Computed values

With scalar-relativistic LDA, we obtain for a free pair of neutral rubidium and antimony atoms (spin treatment: unrestricted, state: lowest found) (remark: unlike r2SCAN's) a number of unpaired electrons (nα − nβ) at r = 2.4 Å of 0.00.

With scalar-relativistic r2SCAN, we obtain for a free pair of neutral neon and selenium atoms (spin treatment: unrestricted, state: lowest found) a number of unpaired electrons (nα − nβ) at r = 0.45 Å of 0.00, a number of unpaired electrons (nα − nβ) at r = 0.6 Å of 0.00, a number of unpaired electrons (nα − nβ) at r = 0.7 Å of 0.00, a number of unpaired electrons (nα − nβ) at r = 0.8 Å of 0.00, a number of unpaired electrons (nα − nβ) at r = 0.9 Å of 0.00 and a number of unpaired electrons (nα − nβ) at r = 1 Å of 0.00.

Calculations on a free pair of neutral copper and lead atoms (spin treatment: unrestricted, state: lowest found) with scalar-relativistic r2SCAN yield a number of unpaired electrons (nα − nβ) at r = 1.5 Å of 3, a number of unpaired electrons (nα − nβ) at r = 1.6 Å of 1, a number of unpaired electrons (nα − nβ) at r = 1.8 Å of 1, a number of unpaired electrons (nα − nβ) at r = 2 Å of 1 and a number of unpaired electrons (nα − nβ) at r = 2.2 Å of 1.

Calculations on an isolated pair of neutral Ta and Au atoms (lowest electronic state found, spin-unrestricted) with scalar-relativistic ωB97M-V (remark: unlike r2SCAN's) yield a number of unpaired electrons (nα − nβ) at r = 0.6 Å of 0.00, a number of unpaired electrons (nα − nβ) at r = 1.6 Å of 2, a number of unpaired electrons (nα − nβ) at r = 1.8 Å of 2, a number of unpaired electrons (nα − nβ) at r = 2 Å of 2 and a number of unpaired electrons (nα − nβ) at r = 2.2 Å of 2.

Calculations on a free pair of neutral rhodium and tantalum atoms (spin treatment: unrestricted, state: lowest found) with scalar-relativistic PBE0 (remark: unlike r2SCAN's) yield a number of unpaired electrons (nα − nβ) at r = 0.35 Å of 0.00, a number of unpaired electrons (nα − nβ) at r = 0.6 Å of 2 and a number of unpaired electrons (nα − nβ) at r = 1.2 Å of 2.

Calculations on a free pair of neutral selenium and palladium atoms (spin treatment: unrestricted, state: lowest found) with scalar-relativistic CCSD(T) (remark: unlike r2SCAN's) yield a number of unpaired electrons (nα − nβ) at r = 1 Å of 0.00.

With scalar-relativistic LDA, we obtain for a free pair of neutral titanium and strontium atoms (spin treatment: unrestricted, state: lowest found) (remark: unlike r2SCAN's) a number of unpaired electrons (nα − nβ) at r = 0.3 Å of 2.

Calculations on a free pair of neutral rhodium and osmium atoms (spin treatment: unrestricted, state: lowest found) with scalar-relativistic ωB97M-V (remark: unlike r2SCAN's) yield a number of unpaired electrons (nα − nβ) at r = 0.8 Å of 5 and a number of unpaired electrons (nα − nβ) at r = 1.8 Å of 1.

With scalar-relativistic r2SCAN, we obtain for a free pair of neutral argon and rubidium atoms (spin treatment: unrestricted, state: lowest found) a number of unpaired electrons (nα − nβ) at r = 3.25 Å of 1 and a number of unpaired electrons (nα − nβ) at r = 3.5 Å of 1.

Calculations on an isolated pair of neutral Na and Re atoms (lowest electronic state found, spin-unrestricted) with scalar-relativistic CCSD(T) (remark: unlike r2SCAN's) yield a number of unpaired electrons (nα − nβ) at r = 2.6 Å of 6.

Calculations on a free pair of neutral hafnium and lead atoms (spin treatment: unrestricted, state: lowest found) with scalar-relativistic r2SCAN (remark: spin-contaminated, so the true ground state's may differ) yield a number of unpaired electrons (nα − nβ) at r = 1.6 Å of 0.00 and a number of unpaired electrons (nα − nβ) at r = 1.8 Å of 0.00.

Calculations on an isolated pair of neutral Cl and Cr atoms (lowest electronic state found, spin-unrestricted) with scalar-relativistic r2SCAN yield a number of unpaired electrons (nα − nβ) at r = 1.1 Å of 5, a number of unpaired electrons (nα − nβ) at r = 1.2 Å of 5, a number of unpaired electrons (nα − nβ) at r = 1.3 Å of 5, a number of unpaired electrons (nα − nβ) at r = 1.4 Å of 5, a number of unpaired electrons (nα − nβ) at r = 1.5 Å of 5 and a number of unpaired electrons (nα − nβ) at r = 1.6 Å of 5.

Calculations on a free pair of neutral yttrium and tellurium atoms (spin treatment: unrestricted, state: lowest found) with scalar-relativistic r2SCAN yield a number of unpaired electrons (nα − nβ) at r = 0.35 Å of 3, a number of unpaired electrons (nα − nβ) at r = 0.4 Å of 1, a number of unpaired electrons (nα − nβ) at r = 0.45 Å of 1, a number of unpaired electrons (nα − nβ) at r = 0.5 Å of 5, a number of unpaired electrons (nα − nβ) at r = 0.6 Å of 1 and a number of unpaired electrons (nα − nβ) at r = 0.7 Å of 1.

Calculations on a free pair of neutral rhodium and gold atoms (spin treatment: unrestricted, state: lowest found) with scalar-relativistic LDA (remark: unlike r2SCAN's) yield a number of unpaired electrons (nα − nβ) at r = 1.2 Å of 2 and a number of unpaired electrons (nα − nβ) at r = 1.3 Å of 2.

With scalar-relativistic Hartree-Fock, we obtain for a free pair of neutral lithium and scandium atoms (spin treatment: unrestricted, state: lowest found) (remark: unlike r2SCAN's) a number of unpaired electrons (nα − nβ) at r = 0.1 Å of 6.

Calculations on an isolated pair of neutral Co and Pb atoms (lowest electronic state found, spin-unrestricted) with scalar-relativistic MP2 (remark: less sure, as one determinant describes the pair poorly; unlike r2SCAN's) yield a number of unpaired electrons (nα − nβ) at r = 1.3 Å of 3, a number of unpaired electrons (nα − nβ) at r = 2 Å of 3 and a number of unpaired electrons (nα − nβ) at r = 2.2 Å of 3.